{"compound": "MgCdHg2S4", "space_group": "I-42m", "method": "GGA-PBEsol", "elastic constant C13 [GPa]": 53.36, "elastic constant C33 [GPa]": 69.74, "elastic constant C44 [GPa]": 24.52, "Poisson's ratio (Hill average)": 0.373, "longitudinal speed of sound in a polycrystal [km/s]": 3.808, "transverse speed of sound in a polycrystal [km/s]": 1.711}